Calculated properties

Within r²SCAN, the 11 O atoms (those within 4 Å of the defect) at an O vacancy (charge +2; the missing O was bonded to 4 In; nearest metals In at 2.4 Å, Ga at 2.4 Å, In at 2.6 Å, In at 2.7 Å and In at 2.7 Å) in amorphous InGaZnO_x (In/Ga/Zn molar ratio 3/1/1) (remark: not checked against measurements; a learned potential made the glass; the structure isn't a minimum in HSE06; without the cell's charged background, about 0.2 eV higher per unit of positive charge) is found to have an average defect-induced change in the initial-state O 1s binding energy of the same atoms of 0.34 eV.

Within r²SCAN, the 12 O atoms (those within 4 Å of the defect) at an O vacancy (charge +2; the missing O was bonded to 2 In and 2 Zn; nearest metals In at 2.4 Å, Zn at 2.4 Å, Zn at 2.5 Å, In at 2.7 Å and Ga at 3.4 Å) in reduced-density amorphous InGaZnO₄ (ρ = 5.24 g cm⁻³) (remark: not checked against measurements; a learned potential made the glass; without the cell's charged background, about 0.2 eV higher per unit of positive charge) is found to have an average defect-induced change in the initial-state O 1s binding energy of the same atoms of 0.28 eV.